Crystal; Symmetry; System; Theory; Remark; Work function [eV]
FeIr2Rh; I-4m2; (100) surface, 3.8 Å film; BEEF-vdW; -; 4.9
Zr₄Ru; I4/m; (100) slab, 11.7 Å thin film; PBEsol; -; 3.6
ScNb₂Si₂; P4/mbm; (100) slab, 13.7 Å thin film; PBEsol; -; 4.0
Fe2Co5Ni2Si; P4/mmm; (110) surface, 6.9 Å film; BEEF-vdW; -; 4.8
Sn₂Si₃C₂Ge₃; I4̄m2; (100) slab, 3.7 Å thin film; PBEsol; doubtful: the cells may differ in a second way, such as a distortion that only some of them made, so their differences needn't come from the stated change; 4.5
VMoNbS₆; -; neutral S vacancy defect (next to 1 Nb and 2 V) in a sheet, 27-atom host supercell; r2SCAN; -; 5.9
Co₂NiSi₃; -; slab model of the (112̄0) surface, thickness ≈ 8 Å, indexed as {110} in the underlying cubic cell, Mn substituted for the outermost Co; PBEsol; -; 4.8
In2VO5; Cmcm; (010) surface, 10.7 Å film; PBEsol; doubtful; 4.8